First-principles data

- tetragonal NbRu3 intermetallic (space group No. 123), Co at the Ru position (site 2 of 2), under -1.6% of biaxial strain in the (001) plane, 1 in 24: DFT (PBEsol) density of states within about 0.4 eV of the Fermi level 1.065 states/eV per atom